Computed values

compound & symmetry & theory & result & lab value \\
\hline
Y$_{2}$AsO$_{3}$F$_{3}$ & P$\bar{1}$, #2 & DFT-r2SCAN & electronic permittivity 2.92 & - \\
calcite-type ScBO3 & R-3c & DFT-r2SCAN & electronic permittivity 3.63; lowest optical vibration at Γ 188 cm⁻¹; highest vibration at Γ, with the longitudinal shift 1383 cm⁻¹ & - \\
GeSiAs$_{2}$Se$_{2}$ & Pnna, #52 & DFT-r2SCAN & electronic permittivity 8.17 & - \\
PaSbO$_{4}$ & I4$_{1}$/amd, #141 & DFT-r2SCAN & electronic permittivity 7.30; lowest optical vibration at Γ -86 cm⁻¹; highest vibration at Γ, with the longitudinal shift 642 cm⁻¹ & - \\
potassium scandium selenide KScSe$_{2}$ & R$\bar{3}$m, #166 & DFT-r2SCAN & electronic permittivity 5.77; lowest optical vibration at Γ 109 cm⁻¹; highest vibration at Γ, with the longitudinal shift 295 cm⁻¹; lowest polar vibration 155 cm⁻¹; static birefringence 1.34 & - \\
BaSbF$_{5}$ & Pbcm, #57 & DFT-r2SCAN & electronic permittivity 2.47; lowest optical vibration at Γ 39 cm⁻¹; highest vibration at Γ, with the longitudinal shift 536 cm⁻¹ & - \\
Mg$_{2}$OsC$_{6}$N$_{6}$ & Immm, orthorhombic & DFT-r2SCAN & electronic permittivity 2.30 & - \\
TaC$_{2}$O$_{4}$ & Fmmm, #69 & DFT-r2SCAN & electronic permittivity 3.89 & - \\
magnesium pyrosulfate & P$\bar{1}$, #2 & DFT-r2SCAN & electronic permittivity 2.27 & - \\
potassium niobium tungsten oxide KNbWO$_{6}$ & Ima2, #46 & DFT-r2SCAN & electronic permittivity 4.28; lowest optical vibration -13 cm⁻¹; highest vibration at Γ, with the longitudinal shift 976 cm⁻¹; largest principal refractive index 2.14; largest principal Born charge of Nb 11.18 e & - \\
barium calcium tungstate & I4/m, #87 & DFT-r2SCAN & electronic permittivity 4.18; lowest optical vibration at Γ 30 cm⁻¹; highest vibration at Γ, with the longitudinal shift 829 cm⁻¹; mean frequency of the polar vibrations 134 cm⁻¹ & - \\
Li4La7Sb5O24 & R3 & DFT-r2SCAN & electronic permittivity 4.29; lowest optical vibration at Γ -76 cm⁻¹; highest vibration at Γ, with the longitudinal shift 703 cm⁻¹ & - \\
HfO(ClO$_{2}$)$_{2}$ & C222, #21 & DFT-r2SCAN & electronic permittivity 3.03; lowest optical vibration at Γ -64 cm⁻¹; highest vibration at Γ, with the longitudinal shift 897 cm⁻¹ & - \\
YTeCl & Pmmn, #59 & DFT-r2SCAN & electronic permittivity 5.17 & - \\
sodium tetrafluoroaluminate & P2$_{1}$/m, #11 & DFT-r2SCAN & electronic permittivity 1.89; lowest optical vibration 53 cm⁻¹; highest vibration at Γ, with the longitudinal shift 833 cm⁻¹; polar coupling factor 1/ε∞ − 1/ε0 0.402 & - \\
gallium sesquisulfide & C2/c, #15 & DFT-r2SCAN & electronic permittivity 5.57 & Ga2S3 (γ, F-43m): electronic permittivity = 5.8 (298 K, infrared reflectivity) \\
lithium titanium sulfide Li$_{2}$TiS$_{3}$ & C2/c, #15 & DFT-r2SCAN & electronic permittivity 10.66; lowest optical vibration at Γ -130 cm⁻¹; highest vibration at Γ, with the longitudinal shift 415 cm⁻¹ & - \\
MgNbC2O5 & P-1 & DFT-r2SCAN & electronic permittivity 3.63 & - \\
lithium cadmium indium oxide LiCdInO$_{3}$ & C2/c, #15 & DFT-r2SCAN & electronic permittivity 4.53; lowest optical vibration 111 cm⁻¹; highest vibration at Γ, with the longitudinal shift 592 cm⁻¹; frequency of Li in step with its own copies 285 cm⁻¹ & - \\
Li2TiTeO6 & Pnn2 & DFT-HSE06 & electronic permittivity 3.88; lowest optical vibration at Γ 60 cm⁻¹; highest vibration at Γ, with the longitudinal shift 848 cm⁻¹ & - \\
α-gallium trifluoride & - & DFT-r2SCAN & electronic permittivity 2.26 & - \\
CsTlO2 & C2/c & DFT-r2SCAN & electronic permittivity 3.56; lowest optical vibration at Γ 56 cm⁻¹; highest vibration at Γ, with the longitudinal shift 628 cm⁻¹ & - \\
NaAlGeSe$_{4}$ & I222, #23 & DFT-r2SCAN & electronic permittivity 5.18 & - \\
calcite-type aluminum orthoborate & - & DFT-r2SCAN & electronic permittivity 3.04; lowest optical vibration at Γ 322 cm⁻¹; highest vibration at Γ, with the longitudinal shift 1452 cm⁻¹ & - \\
TlLu(SO$_{4}$)$_{2}$ & R$\bar{3}$, #148 & DFT-r2SCAN & electronic permittivity 2.92 & - \\
LiAlTe2 & I-42d & DFT-r2SCAN & electronic permittivity 5.60 & - \\
K$_{4}$P$_{3}$H$_{7}$ & R3, #146 & DFT-r2SCAN & electronic permittivity 2.88; lowest optical vibration at Γ 40 cm⁻¹; highest vibration at Γ, with the longitudinal shift 2323 cm⁻¹; mean frequency of the polar vibrations 109 cm⁻¹ & - \\
technetium zinc gallium silicide Tc$_{5}$ZnGa$_{3}$Si$_{6}$ & C2, #5 & DFT-r2SCAN & electronic permittivity 21.68; lowest optical vibration at Γ 96 cm⁻¹; highest vibration at Γ, with the longitudinal shift 475 cm⁻¹ & - \\
magnesium beryllium fluoride MgBeF$_{4}$ & Cmcm, #63 & DFT-r2SCAN & electronic permittivity 1.92 & - \\
caesium tantalate & R3m, #160 & DFT-r2SCAN & electronic permittivity 4.45; lowest optical vibration at Γ 145 cm⁻¹; highest vibration at Γ, with the longitudinal shift 716 cm⁻¹; mean frequency of the polar vibrations 345 cm⁻¹ & - \\
magnesium metagermanate & Pna2$_{1}$, #33 & DFT-r2SCAN & electronic permittivity 3.73; lowest optical vibration at Γ 72 cm⁻¹; highest vibration at Γ, with the longitudinal shift 804 cm⁻¹; mean frequency of the polar vibrations 88 cm⁻¹ & - \\
KCuSe & P63/mmc & DFT-r2SCAN & electronic permittivity 6.45 & - \\